DFT results

We ran HSE06@PBE on Sr2ZrHfO6 in P4/mmm, no. 123 and found that its theoretical band gap is 5.31 eV.
We ran GW (G₀W₀@PBEsol) on O3-NaCoO2 in R-3m and found that its theoretical band gap is 1.71 eV.
We ran PBEsol on Ti2Ta2NbNi5 in P4/mmm, no. 123 and found that its theoretical band gap is 0.00 eV.
We ran HSE03 on LaLuAl2O6 in P-3m1 (remark: doubtful) and found that its theoretical band gap is 4.00 eV.